HSE06+BSE run on tetragonal barium orthogermanate in I4/mmm finished: binding energy of the lowest direct exciton = 0.556 eV, energy of the lowest bright exciton = 4.030 eV, refractive index at 589 nm with excitons = 2.121; vs lab value: Ba2GeO4 (orthorhombic, Pnma): refractive index = 1.83 (at 589 nm, least principal value)